Simulation summary

clean Ge(3 ML)/Si(001)-(2×1), reaction SiH2Cl2(g) → SiH2Cl* + Cl* (dissociative adsorption; the two halves go to facing atoms of two dimer rows) at whichever two nearby dimer atoms give the lowest path (bare Ge and bare Ge), slab model with a 2.36 nm² lateral cell | r2SCAN+rVV10 | Si-Ge bond length of the newly formed bond in the product 2.37 angstrom | Cl-Ge bond length of the newly formed bond in the product 2.24 angstrom
clean Ge(001)-2×1, reaction Si3H8(g) → Si2H5* + SiH3* (dissociative adsorption; the two halves go to facing atoms of two dimer rows) at whichever two nearby dimer atoms give the lowest path (bare Ge and bare Ge), 2.56 nm² cell | r2SCAN+rVV10 | r(Si-Ge) of the shorter of the two newly formed bonds in the final state 2.37 angstrom | longer of the two new Si-Ge bond distances in the product 2.40 angstrom